Task: estimate the PBEsol result for ZrNi2In5 [I4/mmm].
Answer: K0 103 GPa

Task: estimate the PBEsol result for La substituting for Y (13-fold site) in Y4Rh3Au [P4/mmm] (1 in 16).
Answer: substitution energy 0.5 eV

Task: estimate the r2SCAN result for tetragonal hafnium vanadium tantalum silicide HfVTa₄Si₄ [P4/m].
Answer: calculated energy band gap 0.0 eV

Q: What does r2SCAN+rVV10 give for As substituting for S (site 2 of 2) in a sheet of ZrS2I2 (1 in 12)?
A: The net μ_spin per cell is 1 μ_B and the max. atomic spin moment ms is 0.186 μ_B.

Task: estimate the r2SCAN result for a substitutional In impurity at the Cd site in tetragonal Cd₄HgSeTe₄ [I4̄] (x_In = 25%).
Answer: a 10.33 Å, c-axis lattice parameter 6.577 Å, average distance from the impurity site to the 4 nearest atoms 2.889 Å and change in cell volume per atom 3.442 %

Task: estimate the r2SCAN result for triclinic Cs₄Au₂Cu₂TeSe₂S [P1] (remark: doubtful).
Answer: hole effective mass (harmonic mean over directions) 0.502 m₀

Task: estimate the optB88-vdW result for orthorhombic lanthanum gallium aluminum silicide La₂GaAl₄Si [Amm2] (remark: doubtful).
Answer: DOS within ~0.4 eV of EF 0.299 states/eV per atom

Q: What does HSE06 give for orthorhombic IrCoRhAl₄ intermetallic [Amm2]?
A: The K0 is 181 GPa.

Task: estimate the EV93 result for a (100)-oriented slab of Ba₂CdB₂O₆ (approx. thickness 8 Å, Ca instead of the outermost Ba).
Answer: ionization energy 4.9 eV

Task: estimate the LDA result for a neutral vacancy on the Zn sublattice in tetragonal Y₃AuZn₂ intermetallic [P4/mmm] (24-atom supercell).
Answer: DOS within ~0.4 eV of EF 0.855 states/eV per atom

Task: estimate the PBEsol result for B substituting for C in La6In2CO [Fm-3m] (1 in 4).
Answer: DOS within ~0.4 eV of EF 0.632 states/eV per atom

Q: What does HSE12s give for a (001)-oriented orthorhombic lanthanum iron silicide LaFeSi₂ surface [Cmcm] (10.0-Å-thick slab)?
A: The calculated energy band gap is 0.0 eV.

Task: estimate the PBEsol result for the (110) surface of TiVMoCo [P4mm] (4.3 Å film).
Answer: electron work function 4.4 eV

Task: estimate the r2SCAN result for a (110)-oriented surface of tetragonal Ti₄AuIn₃ intermetallic [P4/mmm] (6.2-Å-thick slab).
Answer: DOS within ~0.2 eV of EF 1.183 states/eV per atom

Q: What does B3PW91 give for orthorhombic magnesium cadmium zinc oxide Mg₂CdZnO₄ [Cmmm]?
A: The calculated energy band gap is 2.8 eV.

Task: estimate the r2SCAN+D3(BJ)-ATM result for monoclinic Cu₂ZnSiSTe₃ [Cm].
Answer: calculated largest energy gap near the Fermi level 0.588 eV and calculated ε(lowest unoccupied) − ε(highest occupied) 0.588 eV

Task: estimate the PBEsol+DMFT result for HfTaVC2 [R3m].
Answer: largest paramagnetic-state d-shell local moment at long times 0.054 μ_B, highest instantaneous on-site magnetic moment of the d electrons 1.745 μ_B and quasiparticle mass renormalization 1.029

Q: What does HSE06 give for the (10-10) surface of Nb6CN2 [P-31m] (18.4 Å film) (remark: doubtful: it includes the strain energy of another functional's geometry)?
A: The γ_surf is 2.9 J m⁻².

Task: estimate the r2SCAN result for a (110)-oriented surface of tetragonal V₃CoNi₂ intermetallic [P4/mmm] (5.3-Å-thick slab).
Answer: γ_surf 2.9 J m⁻²

Task: estimate the PBEsol result for a neutral vacancy on the Cu sublattice in orthorhombic CuGaSiO₄ [I2₁2₁2₁] (28-atom supercell).
Answer: net μ_spin per cell 1 μ_B and max. atomic spin moment ms 0.282 μ_B

Task: estimate the r2SCAN result for the (010) surface of YS2 [C2/m] (8.5 Å film).
Answer: calculated Eg (direct) 2.164 eV

Task: estimate the LDA result for a substitutional Sn impurity at the In site (site 4 of 5) in orthorhombic In₅GaP₂Sb₄ [Pmm2] (1 out of 10) (remark: doubtful: it includes the strain energy of another functional's geometry).
Answer: substitution energy 0.6 eV

Q: What does vdW-DF2 give for a (010)-oriented triclinic barium vanadium tin fluoride BaVSn₂F₈ surface [P1̄] (11.0-Å-thick slab)?
A: The electron affinity χ is 2.3 eV.

Q: What does HSE06+D3(BJ) give for a substitutional C impurity at the Se site in 2H-tantalum(IV) selenide [P6₃/mmc] (1 out of 16) (remark: doubtful: the cells may differ in a second way, such as a distortion that only some of them made, so their differences needn't come from the stated change)?
A: The DOS within ~0.4 eV of EF is 0.349 states/eV per atom.

Q: What does r2SCAN give for a substitutional Zn impurity at the B site (next to 4 N) in orthorhombic B₅N₃P₂ [Imm2] (1 out of 35)?
A: The substitution energy is 0.9 eV.

Q: What does r2SCAN give for the (10-10) surface of LaScNi2Sn2 [P-3m1] (11.5 Å film)?
A: The γ_surf is 1.6 J m⁻².

Task: estimate the r2SCAN result for a neutral W vacancy in V2WSi6 [C222] (36-atom cell, from the pure elements).
Answer: formation enthalpy 3.0 eV

Task: estimate the PBEsol result for a (110)-oriented cubic barium strontium silicide BaSrSi surface [F4̄3m] (8.2-Å-thick slab).
Answer: calculated energy band gap 0.0 eV

Q: What does HISS+SOC give for a (001)-oriented orthorhombic indium hafnium oxide In₂HfO₅ surface [Cmcm] (10.7-Å-thick slab) (remark: doubtful: it includes the strain energy of another functional's geometry)?
A: The γ_surf is 1.2 J m⁻².

Task: estimate the r2SCAN result for hexagonal CrNi₃ intermetallic [P6₃/mmc].
Answer: DOS within ~0.4 eV of EF 1.336 states/eV per atom and max. atomic spin moment ms 2.555 μ_B

Task: estimate the SevenNet-0 (machine-learned potential) result for orthorhombic SrSO₂ [Aea2].
Answer: average volume per atom 17 A^3/atom

Q: What does r2SCAN+SOC give for a (110)-oriented surface of orthorhombic Mg₃IrCu intermetallic [Cmcm] (8.6-Å-thick slab)?
A: The electron work function is 3.5 eV.